Task: estimate the r2SCAN meta-GGA result for MgTi2N3 [P-3m1].
Answer: magnetic moment 0.0 Bohr magnetons per atom